Q: What does optPBE-vdW give for SeTeW [C2/m] (under biaxial strain of -3% in the (100) plane, other dimensions fixed)?
A: The average DOS within approximately ±0.2 eV of the Fermi level is 0.289 states/eV per atom, the energy difference ΔE with respect to the unstrained lattice is 28.72 meV/atom and the average in-plane stress (tensile positive) is -6.247 GPa.

Task: estimate the DFT-LDA result for NiAs-type SnCu [P63/mmc] (+2% biaxial strain in the (0001) plane).
Answer: average DOS within approximately ±0.2 eV of the Fermi level 0.335 states/eV per atom and ⟨vF⟩ 11.71 10⁵ m/s

Task: estimate the DFT (PBEsol) result for fluorite-type platinum dialuminide (uniaxial strain ε = -1.2% along [001]).
Answer: average DOS within approximately ±0.2 eV of the Fermi level 0.393 states/eV per atom, ⟨vF⟩ 9.914 10⁵ m/s, energy difference ΔE with respect to the unstrained lattice 0.734 meV/atom and tension-positive uniaxial stress -1.165 GPa

Q: What does DFT (PBEsol) give for N₃NbTiW [P-6]?
A: The average DOS within approximately ±0.2 eV of the Fermi level is 0.069 states/eV per atom, the VRH shear modulus G is 255.2 GPa, the polycrystalline Young's modulus (Hill) is 615.7 GPa, the single-crystal elastic constant C11 is 652.3 GPa, the single-crystal elastic constant C12 is 191.6 GPa and the single-crystal elastic constant C13 is 151.7 GPa.

Q: What does r2SCAN+SOC give for LaNi2P2 [I4/mmm] (+2% biaxial strain in the (001) plane)?
A: The average DOS within approximately ±0.2 eV of the Fermi level is 0.389 states/eV per atom, the energy difference ΔE with respect to the unstrained lattice is 8.362 meV/atom and the average in-plane stress (tensile positive) is 4.327 GPa.

Task: estimate the DFT (PBEsol) result for C40 vanadium disilicide [P6₂22] (under biaxial strain of +2% in the (11-20) plane, other dimensions fixed).
Answer: average DOS within approximately ±0.2 eV of the Fermi level 0.616 states/eV per atom, energy difference ΔE with respect to the unstrained lattice 15.04 meV/atom and average in-plane stress (tensile positive) 9.130 GPa

Q: What does DFT (PBEsol) give for AlCo₄GeIn₂ [Pmmm] (ε_biax = +3% in the (001) plane)?
A: The average DOS within approximately ±0.2 eV of the Fermi level is 0.552 states/eV per atom, the spin polarization ratio near the Fermi energy is 26.42 %, the highest spin moment of any atom is 0.633 Bohr magnetons, the energy difference ΔE with respect to the unstrained lattice is 19.64 meV/atom and the average in-plane stress (tensile positive) is 7.480 GPa.

Q: What does DFT-LDA give for CMgScZr₂ [P4/mmm]?
A: The average DOS within approximately ±0.2 eV of the Fermi level is 0.664 states/eV per atom.